DFT results

La3Mg (space group Pm-3m, No. 221) was studied in DFT (r2SCAN), where its lanthanum 5d density of states at the Fermi energy per eV per lanthanum atom equals 1.21 and its lanthanum 4f density of states at the Fermi energy per eV per lanthanum atom equals 0.10. Rh3PdB2 (space group Pm, No. 6) was studied in DFT (r2SCAN), where its avg. Bader charge (Rh) equals -0.11 e, its avg. Bader charge (Pd) equals -0.06 e and its avg. Bader charge (B) equals 0.20 e. Within DFT (r2SCAN), Ti4CO (space group I41md, No. 109) is found to have a C_abs/V of a small sphere in water (400–700 nm) of 15 μm²/μm³ and a C_abs/V of a small sphere in water (700–1350 nm) of 6.0 μm²/μm³. Ca3Ag2Ga9 (space group Immm, No. 71) was studied in DFT (r2SCAN) (remark: metallic, and in good metals electrons carry most of the heat), where its K/μ equals 1.51, its longitudinal acoustic velocity equals 4.59 km s⁻¹, its shear sound velocity equals 2.72 km s⁻¹, its Debye-averaged speed of sound equals 3.01 km s⁻¹, its Debye temperature equals 335 K and its κ_min equals 0.78 W/mK.